DFT results

Q: What does rev-vdW-DF2 give for Mo4S5SeTe2 (Cm, #8) (under biaxial strain of +1.5% in the (100) plane)?
A: The total energy per atom referenced to zero strain is 5.805 meV per atom and the avg. in-plane stress (+ = tension) is 3.085 GPa.

Q: What does LDA give for a 2D sheet of BiSbTe3 (strained +6% along both in-plane axes)?
A: The total energy per atom referenced to zero strain is 48.47 meV per atom and the mean normal membrane stress (tension positive) is 3.667 N/m.

Q: What does PBEsol give for Ge2Si3 (C2/m) (-1.2% biaxial strain in the (001) plane)?
A: The total energy per atom referenced to zero strain is 3.122 meV per atom and the avg. in-plane stress (+ = tension) is -1.987 GPa.

Task: estimate the PBEsol result for hexagonal lithium peroxide (P63/mmc, #194) ([11-20] axis strained uniaxially by +1.6%).
Answer: total energy per atom referenced to zero strain 0.936 meV per atom and stress along the uniaxial loading direction (positive for tension) 2.264 GPa